Calculated properties

the perovskite polymorph of KNbO3 ((110) film at 0% biaxial strain, space group R3m, pseudocubic axes a ≤ b, single domain at 0 K and fixed strain) was studied in LDA (remark: the same calculation in r2SCAN+rVV10 missed its lab check; the cell is polar, so this may be a frozen ferroelectric's response; one mode may be slightly unstable; r2SCAN+rVV10 missed a lab check of how strain shifts anatase's soft mode), where its induced polarization along the film normal at E = 1 MV/cm (softer bias polarity) equals 7.84 μC/cm2 and its capacitive energy density at 1 MV/cm (E ⊥ film plane, softer bias direction) equals 4.54 J/cm³.